Ti2V3CN4 in P-6m2 | rev-vdW-DF2 | volume per atom: 9.2 Å^3/atom
NbGaO4 in Pnc2 | r²SCAN+rVV10 | E_f: -2.60 eV/atom